DFT results

CuGa₂AsTe₂ (space group I-4m2) / Boltzmann equation in r2SCAN+rVV10 / κL,max/κL,min at room temperature (r2SCAN, BTE) 1.63 / smallest eigenvalue of the κL tensor at room temperature (r2SCAN-BTE) 9.78 W/mK / average frequency-normalised phonon broadening at room temperature from r2SCAN including dispersion interactions 0.8 % / average κL at room temperature (BTE, r2SCAN) 13.88 W/mK
Sb₈S₃ (space group R-3m) / r2SCAN+D4, with independent particles / extinction coefficient κ of the film at a wavelength of 248 nm 2.67 / optical constant n of the film at a wavelength of 248 nm 1.20